Computed values

Within r²SCAN, Ge substituting for Si (site 2 of 3) in VNi2Si3 [R3m] (1 in 12) is found to have an a of 3.781 angstrom, a c-axis length of 19.37 angstrom, an average nearest-neighbor distance at the 4-coordinate dopant site of 2.373 angstrom and a volume change per atom of 1.064 %.
When bulk LiYF4 (I41/a) is measured, the optical gap is 10.7 eV (single crystal, reflection spectra). Within HISS, a (001)-oriented surface of scheelite LiYF4 (5.3 Å thick layer) is found to have a calculated minimum direct band gap of 9.979 eV.
Within GGA-PBEsol, monoclinic Na2MnSiO4 [Pc, no. 7] is found to have a calculated largest energy gap near the Fermi level of 1.194 eV and a calculated HOMO-LUMO gap of 1.194 eV.
A (100)-oriented surface of tetragonal RbNa2TaSe4 [I-42m, no. 121] (7.5 Å thick layer) was studied in BEEF-vdW, where its E_vac − E_VBM equals 5.91 eV.
Within r²SCAN, trigonal YHfB4 [P-3m1, no. 164] is found to have an a of 3.200 angstrom and a c-axis length of 7.388 angstrom.
monoclinic In3Ga4P6As [Cm, no. 8] was studied in GW (G0W0 from HSE06), where its calculated largest energy gap near the Fermi level equals 1.952 eV and its calculated HOMO-LUMO gap equals 1.952 eV.
A (100)-oriented surface of orthorhombic Fr4RbBr5 [Immm, no. 71] (10.2 Å thick layer) was studied in HSEsol, where its calculated energy gap equals 4.56 eV.
Within r2SCAN+SOC, monoclinic KAuBr3 [C2/m, no. 12] (remark: doubtful: it includes the strain energy of another functional's geometry) is found to have a heat of formation of -1.07 eV atom⁻¹.
A (110) film of Hf3RuPd2 (about 9 Å thick, with Rh for the outermost Pd) was studied in HSE, where its WF equals 4.13 eV.
Within GGA-PBEsol, a (100)-oriented surface of monoclinic Hf2Ni2Zn3 [C2/m, no. 12] (8.2 Å thick layer) is found to have a near-Fermi-level density of states (DOS, window half-width ≈ 0.2 eV) of 0.786 states/eV per atom.
A (010)-oriented surface of monoclinic Au4Sn2Bi3 [C2/m, no. 12] (4.2 Å thick layer) was studied in HSE, where its WF equals 4.52 eV.
Sn2PtSe4S2 [C2/m] was studied in rev-vdW-DF2 (remark: doubtful), where its me* equals 0.32 m_e.
Hf on the Zr site (8-fold site) in hexagonal Zr5Ge3N [P6_3/mcm, no. 193] (5% Hf doping) was studied in r²SCAN, where its a equals 7.989 angstrom, its c-axis length equals 5.658 angstrom, its average nearest-neighbor distance at the 8-coordinate dopant site equals 2.807 angstrom and its volume change per atom equals -0.197 %.
The (110) surface of BaCa3Ge2 [Pmc21] (8.6 Å film) was studied in r2SCAN+D3(BJ), where its conduction band minimum below the vacuum level equals 1.99 eV.
Sc substituting for Zr (site 2 of 3) in Zr2S3 [R-3] (1 in 16) was studied in HSE, where its near-Fermi-level density of states (DOS, window half-width ≈ 0.4 eV) equals 0.313 states/eV per atom.
Within r2SCAN+D3(BJ)+SOC, tetragonal ScHfN2 [P4/mmm, no. 123] is found to have a near-Fermi-level density of states (DOS, window half-width ≈ 0.2 eV) of 0.205 states/eV per atom and a mean magnitude of the group velocity on the Fermi surface of 9.327 10⁵ m/s.
The (100) surface of BaZn2AlGe [I4mm] (6.7 Å film) was studied in GGA-PBEsol, where its surface energy equals 0.90 J/m2.
Within rVV10, Ni on the Hg site in cinnabar-type HgO (1-in-12 replacement) is found to have a substitution energy E_sub of 0.05 eV.
Within vdW-DF2, hexagonal KBaBi [P6_3/mmc, no. 194] (remark: doubtful: it includes the strain energy of another functional's geometry) is found to have a heat of formation of -0.80 eV atom⁻¹.
Within GGA-PBEsol, a (11-20)-oriented surface of trigonal HfZrBiSb [P-3m1, no. 164] (8.2 Å thick layer) is found to have a near-Fermi-level density of states (DOS, window half-width ≈ 0.2 eV) of 0.746 states/eV per atom.
Within r²SCAN, Ni substituting for Sb (3-fold site) in Sb2AsS2 [C2/m] (1 in 12) is found to have a total spin magnetic moment of the cell of 1 μ_B and a maximum spin magnetic moment on a single atom of 0.636 μ_B.
Within HSE, rhombohedral Na4In3RhSe8 [R-3m, no. 166] is found to have a calculated energy gap of 1.46 eV.
The (11-20) surface of Na4AgI5 [R-3m] (6.7 Å film) was studied in HSE, where its calculated minimum direct band gap equals 3.314 eV.
A sheet of HfPt3Se8 [C2/m] (1 layer) was studied in rVV10, where its heat of formation equals -0.44 eV atom⁻¹.
A (100)-oriented surface of tetragonal Ag2HgSiSe4 [I-42m, no. 121] (14.6 Å thick layer) was studied in HSE, where its calculated energy gap equals 1.16 eV.
monoclinic Pd6SnAs [C2/m, no. 12] was studied in MACE-MPA-0 (machine-learned potential) (remark: doubtful: this method may have relaxed the cell to another structure than the given one), where its cell volume per atom equals 16.2 A^3/atom.
A neutral La vacancy (site 1 of 3) in SrLa3Au4 [P4/mmm] (32-atom cell) was studied in GGA-PBEsol, where its near-Fermi-level density of states (DOS, window half-width ≈ 0.4 eV) equals 0.797 states/eV per atom.
Within GGA-PBEsol, Sc substituting for Hf in Hf2Ga2Al [P4/mbm] (1 in 16) is found to have a near-Fermi-level density of states (DOS, window half-width ≈ 0.4 eV) of 0.420 states/eV per atom.
Within GGA-PBEsol, hexagonal Hf2IrAl3 [P6_3/mmc, no. 194] is found to have a minimum optical phonon frequency ω_min at the Γ point (imaginary modes negative) of 47.95 cm⁻¹.
Within GGA-PBEsol, the (110) surface of Fe4Pt [I4/m] (9.2 Å film) is found to have a surface energy of 2.96 J/m2.
Within GGA-PBEsol, P substituting for Si (site 2 of 3) in Ge13Si3 [Cm] (1 in 12) (remark: doubtful) is found to have a substitution energy E_sub of 0.39 eV.
A neutral Se-on-Te antisite (site 1 of 2) in La8Bi3Te4Se [R-3m] (32-atom cell) was studied in r²SCAN, where its near-Fermi-level density of states (DOS, window half-width ≈ 0.4 eV) equals 0.569 states/eV per atom.